Simulation summary

Ba4AuIn2 in #139 by r²SCAN => small-sphere absorption in water over the 400–700 nm range 35 μm²/μm³, small-sphere absorption in water over the 700–1350 nm range 8.3 μm²/μm³
Co2MnAl in #225 by r²SCAN => small-sphere absorption in water over the 400–700 nm range 7.4 μm²/μm³, small-sphere absorption in water over the 700–1350 nm range 5.6 μm²/μm³
SrCa2Ga2 in P4/mbm by r²SCAN => small-sphere absorption in water over the 400–700 nm range 37 μm²/μm³, small-sphere absorption in water over the 700–1350 nm range 5.7 μm²/μm³
ZrMnCoP2 in #119 by r²SCAN => small-sphere absorption in water over the 400–700 nm range 14 μm²/μm³, small-sphere absorption in water over the 700–1350 nm range 6.0 μm²/μm³
LaScPt2Cu in #119 by r²SCAN => small-sphere absorption in water over the 400–700 nm range 17 μm²/μm³, small-sphere absorption in water over the 700–1350 nm range 7.4 μm²/μm³
Pd2Pt3Ga2 in #12 by r²SCAN => small-sphere absorption in water over the 400–700 nm range 18 μm²/μm³, small-sphere absorption in water over the 700–1350 nm range 4.9 μm²/μm³
Y2Pt4Ga5 in #69 by r²SCAN => small-sphere absorption in water over the 400–700 nm range 17 μm²/μm³, small-sphere absorption in water over the 700–1350 nm range 5.7 μm²/μm³
V8Fe in I4/mmm by r²SCAN => small-sphere absorption in water over the 400–700 nm range 11 μm²/μm³, small-sphere absorption in water over the 700–1350 nm range 4.4 μm²/μm³
Mg3Pt12Al in #123 by r²SCAN => small-sphere absorption in water over the 400–700 nm range 12 μm²/μm³, small-sphere absorption in water over the 700–1350 nm range 4.3 μm²/μm³
Y4Ni3Pt in Pm by r²SCAN => small-sphere absorption in water over the 400–700 nm range 17 μm²/μm³, small-sphere absorption in water over the 700–1350 nm range 5.1 μm²/μm³
LaSc2ZrO in #123 by r²SCAN => small-sphere absorption in water over the 400–700 nm range 19 μm²/μm³, small-sphere absorption in water over the 700–1350 nm range 5.4 μm²/μm³
Pt4InB in #15 by r²SCAN => small-sphere absorption in water over the 400–700 nm range 20 μm²/μm³, small-sphere absorption in water over the 700–1350 nm range 5.9 μm²/μm³
Co3Si4 in Pnma by r²SCAN => small-sphere absorption in water over the 400–700 nm range 11 μm²/μm³, small-sphere absorption in water over the 700–1350 nm range 3.5 μm²/μm³
Ni2SnGe in #187 by r²SCAN => small-sphere absorption in water over the 400–700 nm range 17 μm²/μm³, small-sphere absorption in water over the 700–1350 nm range 5.8 μm²/μm³
LaAgAl2Si in #107 by r²SCAN => small-sphere absorption in water over the 400–700 nm range 13 μm²/μm³, small-sphere absorption in water over the 700–1350 nm range 4.9 μm²/μm³
SrPt4Bi in #216 by r²SCAN => small-sphere absorption in water over the 400–700 nm range 15 μm²/μm³, small-sphere absorption in water over the 700–1350 nm range 4.3 μm²/μm³